Bi2O2(SO4) (C2/c), Cl on O's site, site 8f at 0.25 0.47 0.62, in the growth that favours it most
functional: r2SCAN with HSE06 band edges
charge-state +1 formation energy (EF at the VB maximum): -0.51 eV
charge-state 0 formation energy (EF at the VB maximum): 2.81 eV
charge-state -1 formation energy (EF at the VB maximum): 6.37 eV